Simulation summary

Calculations on the reaction BH3(g) → BH2* + H* (dissociative adsorption; BH2 goes to the Ge atom and H to the Si atom) at the two atoms of one dimer (bare Si and bare Ge) on clean 2×1 surface of pseudomorphic Si₀.₅Ge₀.₅(001) with the Si in-plane lattice parameter (in-plane strain −2.0%) (2.36 nm² supercell) with HSE06-D3(BJ)//r2SCAN+rVV10 (remark: r2SCAN+rVV10 missed its lab check on barriers; one random arrangement of the alloy) yield an Ea from the adsorbed state of 0.12 eV and a TS energy vs. separated reactants of -1.62 eV.